Simulation summary

strontium hexagallate magnetoplumbite, n-type carriers / HSE06 / Seebeck coefficient at 600 K (doping 1e+18 per cm³) -424 μV/K / Seebeck coefficient at 600 K (doping 1e+19 per cm³) -232 μV/K / Seebeck coefficient at 600 K (doping 1e+20 per cm³) -80 μV/K
O8PdS2 (space group C2/m), holes in the valence band / HSE06 + spin-orbit coupling (remark: The holes are so heavy that they may hop rather than move in bands, which the calculation assumes) / Seebeck coefficient at 600 K (doping 1e+18 per cm³) 838 μV/K / Seebeck coefficient at 600 K (doping 1e+19 per cm³) 640 μV/K / Seebeck coefficient at 600 K (doping 1e+20 per cm³) 442 μV/K / Seebeck coefficient at 600 K (doping 1e+21 per cm³) 248 μV/K
AsNaZn (space group P4/nmm), holes in the valence band / HSE06 + spin-orbit coupling / Seebeck coefficient at 600 K (doping 1e+18 per cm³) 621 μV/K / Seebeck coefficient at 600 K (doping 1e+19 per cm³) 425 μV/K / Seebeck coefficient at 600 K (doping 1e+20 per cm³) 246 μV/K / Seebeck coefficient at 600 K (doping 1e+21 per cm³) 98 μV/K
Rb2As3 (space group Fmmm), electrons / HSE06 + spin-orbit coupling / Seebeck coefficient at 600 K (doping 1e+18 per cm³) -712 μV/K / Seebeck coefficient at 600 K (doping 1e+19 per cm³) -516 μV/K / Seebeck coefficient at 600 K (doping 1e+20 per cm³) -324 μV/K / Seebeck coefficient at 600 K (doping 1e+21 per cm³) -159 μV/K